compound & symmetry & case & theory & result \\
\hline
AgPdGaO4 & Imma & (001) surface, ending in half a plane of Ag over 2 O, from the bulk band edges & DFT (r2SCAN) & ionization potential (IP) 5.33 eV \\
4H-SiC & No. 186 & Ca at the Si position, at (0, 0, 0), Wyckoff 2a & r²SCAN with HSE06 band edges & zero-phonon line for hole capture in charge state -2 1.76 eV; lattice relaxation energy for hole capture by the -2 charge state 0.28 eV; mean phonon energy ħω for hole capture at q = -2 66 meV; S (Huang–Rhys, lower bound) for h⁺ capture at q = -2 4.3; classical barrier ΔEb for non-radiative hole capture in the -2 charge state 1.93 eV; luminescence peak if a centre of charge -2 captures a hole radiatively 1.47 eV \\
Gd₂HfO₅ & No. 63 & (001) surface plane, top layer Gd, then O & DFT (r2SCAN) & site-projected magnetic moment of the outermost Gd atoms 6.75 μB \\
YTeI & No. 59 & - & hybrid DFT (HSE06) & calculated monolayer band gap 2.21 eV \\